Computed values

Within MACE-MPA-0 (machine-learned potential), ordered W1.5Mo0.5CuCo5 (P4/mmm, No. 123) (under 7.5 GPa pressure) is found to have an average volume per atom of 11.5 Å³/atom.
Within DFT-r2SCAN, BaMgAg2Ta2O8 (P-3, No. 147) is found to have an electron band mass of 0.52 m₀.
Within DFT (LDA), ordered Bi2S1.5Te1.5 (Cm, No. 8) (biaxially strained by +3% in the (0001) plane) (remark: doubtful: the gap is so narrow that the bands may be inverted) is found to have an electron band mass of 0.74 m₀.
Within PET-OMat-S (machine-learned potential), Fe3GaN (Cmcm, No. 63) (biaxially strained by +0.5% in the (001) plane) is found to have a ΔE vs. the undeformed cell of 0.438 meV/atom and a mean in-plane stress (negative in compression) of 1.177 GPa.
ordered Hf0.5Ti1.5N (P4mm, No. 99) (+2.25% axial strain along [001] at fixed cross-section) was studied in DFT-HSE06, where its calculated bandgap equals 0.00 eV.
HfTi2Pt4Sb4 (C2, No. 5) was studied in OFR2 (remark: doubtful: it includes the strain energy of another functional's geometry), where its energy relative to the ordered I-42m structure equals -3.551 meV/atom.
Within SevenNet-l3i5 (machine-learned potential), Co3N (P6322) (-1% biaxial strain in the (11-20) plane) is found to have an average volume per atom of 9.8 Å³/atom.
Hf2ZrGeSe8 (Cmmm, No. 65) was studied in SevenNet-l3i5 (machine-learned potential), where its average volume per atom equals 26.6 Å³/atom.
Ti2Mn2Rh2AlGe (P-4m2, No. 115) was studied in PET-OMat-S (machine-learned potential), where its min. optical phonon freq. at Γ (imag. as negative) equals 145.4 cm-1.
Within DFT-r2SCAN, NiIr7 (I4/mmm, No. 139) (in the unit cell of NiCu7) is found to have a ⟨d_NN⟩ of 2.497 angstrom and a mean distance between the iridium site and the 12 closest atoms of 2.520 angstrom.
Within DFT-r2SCAN, Mg2Sc2Pd3Pt9 (Fmm2, No. 42) is found to have a crystal density of 14.87 g/cm3, a ⟨d_NN⟩ of 2.773 angstrom, a lattice constant a of 7.893 angstrom, a lattice parameter b of 7.951 angstrom and a c lattice constant of 15.75 angstrom.
PuNTe (P4/nmm, No. 129) was studied in HSE06+D3(BJ), where its density of electronic states g(E) within roughly 0.2 eV on either side of the Fermi level equals 0.410 states/eV per atom, its DOS spin polarization near E_F equals 23.41 % and its maximum local spin moment equals 3.786 μB.
UCdO4 (R-3m, No. 166) was studied in r²SCAN+SOC (remark: doubtful), where its electron band mass equals 4.45 m₀.
Within DFT-HSE06, ordered CdMnS0.5Se1.5 (P1, No. 1) (+2.4% axial strain along [001] at fixed cross-section) is found to have a net spin moment of 0.00 μB per atom.
C5FeSe5 (C2/c) was studied in r²SCAN+rVV10, where its directionally averaged hole effective mass (harmonic mean) equals 1.173 m₀.
Within PET-OMat-S (machine-learned potential), Ti4GeN2 (Cmcm, No. 63) (-1.5% axial strain in the [100] direction) is found to have a ΔE vs. the undeformed cell of 1.395 meV/atom and an axial stress under uniaxial loading (tensile positive) of -2.365 GPa.
tantalum diselenide (TaSe2) (Fmm2, No. 42) was studied in optB86b-vdW, where its density of electronic states g(E) within roughly 0.2 eV on either side of the Fermi level equals 0.817 states/eV per atom and its mean magnitude of the group velocity on the Fermi surface equals 2.615 10⁵ m/s.
Within HSE06@PBE, Ca2GaTaO6 (I4/m, No. 87) is found to have a calculated bandgap of 6.19 eV.
Within DFT-r2SCAN, Al5N3As2 (R3m, No. 160) is found to have an average volume per atom of 14.8 Å³/atom.
DyNi2Pb (Fm-3m, No. 225) was studied in HISS, where its net spin moment equals 1.41 μB per atom.
Y6IrO12 (R-3, No. 148) (+4.5% axial strain in the [0001] direction) was studied in DFT-PBEsol (remark: doubtful), where its electron band mass equals 1.77 m₀.
Zn3STe2 (P3m1, No. 156) was studied in DFT-HSE06, where its lattice constant a equals 4.176 angstrom, its c lattice constant equals 20.55 angstrom, its crystal density equals 5.171 g/cm3, its ⟨d_NN⟩ equals 2.501 angstrom, its shortest S–neighbor distance in the first coordination shell equals 2.346 angstrom and its largest S–ligand distance in the first coordination shell equals 2.492 angstrom.
MnOs3Al2 (Cmmm, No. 65) (under 8 GPa pressure) was studied in DFT (LDA), where its density of electronic states g(E) within roughly 0.2 eV on either side of the Fermi level equals 0.674 states/eV per atom, its DOS spin polarization near E_F equals 28.24 % and its maximum local spin moment equals 2.221 μB.
Pd2B (I4/mcm, No. 140) was studied in PBEsol+SOC (remark: doubtful: it includes the strain energy of another functional's geometry), where its ΔH_f equals -0.14 eV atom⁻¹.
Within r²SCAN+rVV10, bismuth selenide (Bi2Se3) (P31c, No. 159) is found to have an electron band mass of 0.25 m₀. Experimentally, Bi2Se3 (R-3m) has an electron mass of 0.16 m_e (density-of-states, from transport, extrapolated to band edge).
Within DFT (LDA), Ti2MoGe6 (C222, No. 21) ((001) in-plane biaxial strain of +1%, no out-of-plane cell relaxation) is found to have a density of electronic states g(E) within roughly 0.2 eV on either side of the Fermi level of 0.321 states/eV per atom, a ΔE vs. the undeformed cell of 3.230 meV/atom and a mean in-plane stress (negative in compression) of 3.348 GPa.
Within r²SCAN+D3(BJ)-ATM, C2H4P4 (Cc, No. 9) is found to have an average volume per atom of 16.7 Å³/atom.
LaSnAgN (Cmcm, No. 63) was studied in SevenNet-l3i5 (machine-learned potential), where its average volume per atom equals 20.8 Å³/atom.
Within PBEsol+DMFT, MnPt2Al (Cmmm, No. 65) (remark: not the ground state) is found to have a largest local d moment surviving at long times in the paramagnet of 3.737 μB and a largest unscreened (instantaneous) d-shell local moment of 3.860 μB.
CuRhSnSe4 (Imma, No. 74) was studied in DFT-PBEsol, where its ΔH_f equals -0.40 eV atom⁻¹.
Ba3SrFe2O9 (P-3m1, No. 164) was studied in DFT-PBEsol (remark: without LO-TO splitting), where its highest phonon wavenumber at q = 0 (without LO–TO splitting) equals 750 cm-1.
Within DFT-PBEsol, HfGeO4 (I41/amd) is found to have a directionally averaged hole effective mass (harmonic mean) of 2.369 m₀, a shear modulus (VRH average) of 89.65 GPa, an isotropic Young's modulus in the Voigt–Reuss–Hill (VRH) scheme of 235.8 GPa, a second-order elastic constant C11 of 374.6 GPa and a second-order elastic constant C12 of 80.57 GPa.